First-principles data

CaOCl, neutral Cl vacancy in a sheet, 24-atom cell | DFT-LDA (remark: doubtful) | workfunction: 6.58 eV
Pd5SnSe2, neutral Se-on-Sn antisite in a sheet, 32-atom cell | rev-vdW-DF2 | workfunction: 4.83 eV